r2SCAN predicts that P diffusion along the coincidence interface of Rh(111) with O-terminated α-quartz SiO<sub>2</sub>(0001) (matched at 13:4 surface cells, rotated by 13.9°, SiO2 strained by -1.5% and -1.5%) (remark: this method missed its lab check; an idealized interface) has a P_Rh–V_Rh pair migration barrier along [-101] of 1.49 eV and a P_Rh–V_Rh pair migration barrier along [1-21] of 1.49 eV.